Computed values

| compound | symmetry | case | method | result |
|---|---|---|---|---|
| In2Ga2As3Sb | P3m1 | +0.5% biaxial strain in the (0001) plane | PET-OMat-S (machine-learned potential) | cell volume per atom 28.6 Å3/atom |
| YScSb2O8 | I-4m2 | - | HISS | C33 303.2 GPa; C44 60.01 GPa; Γ-point frequency of the computational cell's topmost phonon branch 907.6 cm⁻¹; Poisson's ratio νH in the Hill approximation 0.336; aggregate compressional wave velocity VP 6.585 km/s; shear sound speed (polycrystalline) 3.277 km/s |